Simulation summary

With r²SCAN, we obtain for Cu3GaHgS4 (space group #8) a mass density of 5.70 g/cm3, an energy above the convex hull of competing phases of 97 meV/atom and a cohesive energy of 3.34 eV/atom.
With r²SCAN, we obtain for CGd2I (space group #166) a mass density of 7.92 g/cm3, an energy above the convex hull of competing phases of 15 meV/atom, a cohesive energy of 5.12 eV/atom and a DOS at the Fermi level of 0.24 per eV per atom.
Measurements on MoB (I41/amd) find a density of 8.8 g/cm³ (α). With r²SCAN, we obtain for α-molybdenum monoboride a mass density of 8.61 g/cm3, an energy above the convex hull of competing phases of -106 meV/atom, a cohesive energy of 6.42 eV/atom and a DOS at the Fermi level of 0.32 per eV per atom.
With r²SCAN, we obtain for EuN2Th (space group #166) a mass density of 9.81 g/cm3, an energy above the convex hull of competing phases of -53 meV/atom, a cohesive energy of 6.04 eV/atom and a DOS at the Fermi level of 0.65 per eV per atom.
Calculations on K2NiF4-type Cs2CdCl4 (space group I4/mmm) with r²SCAN+rVV10 yield a mass density of 3.74 g/cm3, an energy above the convex hull of competing phases of -2 meV/atom and a cohesive energy of 3.17 eV/atom.
Calculations on BaIrOsPa (space group #59) with r²SCAN yield a mass density of 11.99 g/cm3, a cohesive energy of 6.23 eV/atom and a DOS at the Fermi level of 0.597 per eV per atom.
With r²SCAN, we obtain for TaON (space group Pca21) a mass density of 11.23 g/cm3, an energy above the convex hull of competing phases of 60 meV/atom and a cohesive energy of 7.31 eV/atom.
Experimentally, La2Hf2O7 (Fd-3m) has a density of 7.84 g/cm³ (pyrochlore). With r²SCAN, we obtain for pyrochlore lanthanum hafnate (space group #227) a mass density of 7.93 g/cm3, an energy above the convex hull of competing phases of -70 meV/atom and a cohesive energy of 7.53 eV/atom.